Computed values

Compound  Space group  Functional  V/N [Å³ per atom]
Pb₂ZrNbO₆  #123  MACE-MPA-0 (machine-learned potential)  14.4